Simulation summary

- Co-Al compound CoAl₃ in P1̄, no. 2: r2SCAN near-Fermi-level density of states (DOS, window half-width ≈ 0.4 eV) 0.262 states/eV per atom